Calculated properties

bare NiSi(010), in the setting Pnma, whose b is the shortest axis, surface Ni atom (bonded to 4 Si, and to N of the adsorbate; 0.2 Å above the adsorbate-free surface's top heavy atom; one of 2 alike) beside intact adsorbed Sn(NMe2)4, coverage 0.44 per nm²; RPBE ΔSCF on r2SCAN+rVV10 geometries (remark: its lab check passed, but had no case like this; the thin slab distorts; the surface is metastable, as it has a lower form; at best metastable, as a reacted form is lower); Ni 2p3/2 chemical shift referenced to the substrate's own Ni 2p3/2 line: -0.71 eV